Computed values

Formula	Space group	System	Method	Remark	Result
double perovskite La2FeCrO6	P21/c, No. 14	at 600 K	r2SCAN+U	-	Λ_median of heat-carrying phonons 28 nm; thermal-conductivity-weighted median phonon group velocity 3.2 km/s; τ_median of heat-conducting phonons 6.5 ps
BiS2	P21	electrons	HSE06 + SOC	-	thermopower S with 1e+18 carriers/cm³ at 300 K -379 uV/K; thermopower S with 1e+19 carriers/cm³ at 300 K -195 uV/K; thermopower S with 1e+20 carriers/cm³ at 300 K -70 uV/K; thermopower S with 1e+21 carriers/cm³ at 300 K -34 uV/K
Sr6SbP3	P21/m	holes	HSE06 + SOC	-	thermopower S with 1e+18 carriers/cm³ at 900 K 645 uV/K; thermopower S with 1e+19 carriers/cm³ at 900 K 449 uV/K; thermopower S with 1e+20 carriers/cm³ at 900 K 248 uV/K; thermopower S with 1e+21 carriers/cm³ at 900 K 26 uV/K
Li2PdO2	Immm, No. 71	at 600 K	r2SCAN	-	a-axis phonon thermal conductivity κph 16 W/(m K); phonon thermal conductivity along b 5.7 W/(m K); κL along c 6.8 W/(m K)
RbPb2Br5	I4/mcm, No. 140	-	r2SCAN+rVV10	without LO-TO splitting	ω_max(Γ) 147 1/cm
Pt3Bi2Se2	I213, No. 199	electrons as charge carriers	r2SCAN + SOC	The undoped crystal's own electrons and holes change the coefficient by 10 μV/K or more up to 10²¹ per cm³ at 300 K, up to 10²¹ at 600 K and up to 10²¹ at 900 K, and the second set's often at heavier doping and lower temperature too. Those values hang on the overlap, and on giving electrons and holes the same relaxation time. r2SCAN can close a real gap. HSE06 gives these bands no gap	thermopower S with 1e+18 carriers/cm³ at 600 K -11 uV/K; thermopower S with 1e+19 carriers/cm³ at 600 K -11 uV/K; thermopower S with 1e+20 carriers/cm³ at 600 K -10 uV/K; thermopower S with 1e+21 carriers/cm³ at 600 K -4 uV/K
BaIn2Te4	Cccm	electrons	HSE06 + SOC	-	thermopower S with 1e+18 carriers/cm³ at 600 K -438 uV/K; thermopower S with 1e+19 carriers/cm³ at 600 K -250 uV/K; thermopower S with 1e+20 carriers/cm³ at 600 K -125 uV/K; thermopower S with 1e+21 carriers/cm³ at 600 K -46 uV/K
Na3WO4Cl	P4/nmm, No. 129	-	r2SCAN	-	average phonon frequency of the Na atoms 181 1/cm; average phonon frequency of the W atoms 191 1/cm; average phonon frequency of the O atoms 439 1/cm; average phonon frequency of the Cl atoms 155 1/cm
HfTaVO6	P42nm, No. 102	at 300 K	r2SCAN+U	-	Λ_median of heat-carrying phonons 48 nm; thermal-conductivity-weighted median phonon group velocity 3.0 km/s; τ_median of heat-conducting phonons 12 ps
Ga4CO4	Cmc21	at 300 K	r2SCAN	-	100 × F_cubic/F_harmonic at classical thermal displacements 16; percent 4-phonon contribution to τ⁻¹ of heat-carrying phonons 6; percentage of κ_lat carried by phonon coherences 1
Pb2Sb2O7	Ima2	-	HSE06	-	optical dielectric constant 4.70; refractive index n 2.17; linear birefringence 0.021; below-bandgap Fresnel reflectance 0.136; electronic contribution to the polarizability 20.5 Å³ per formula unit
CsK2AuO2	Pnma	-	r2SCAN	-	rms atomic displacement of cesium per Cartesian direction at 298 K 0.157 Å; rms atomic displacement of potassium per Cartesian direction at 298 K 0.146 Å; rms atomic displacement of gold per Cartesian direction at 298 K 0.122 Å; rms atomic displacement of oxygen per Cartesian direction at 298 K 0.149 Å